## AlGaHgNi₃ (space group Pmmm), 1/1 SL
SevenNet-0 (machine-learned potential) results
incompressibility: 121 GPa

## ordered KAlSe₀.₅S₁.₅ (space group Cm)
PBEsol results
incompressibility: 55 GPa

## FePt₂W (space group P4/mmm)
PBEsol results
incompressibility: 267 GPa

## Cu₆InSn (space group P4/mmm), 1/1 SL
PBEsol results
incompressibility: 134 GPa

## MgZnC2N4 (space group R-3m), 1 + 1 superlattice
PET-OMAD-S (machine-learned potential) results
incompressibility: 111 GPa

## La₂N₄VW (space group Pmma), 2/2 SL
PBEsol results
incompressibility: 195 GPa

## Ag₂FeHfZn₂ (space group P4̄m2), 2/2 SL
SevenNet-0 (machine-learned potential) results
incompressibility: 126 GPa

## CaCu₂Ge₄La (space group Amm2)
PET-OMat-S (machine-learned potential) results
incompressibility: 72 GPa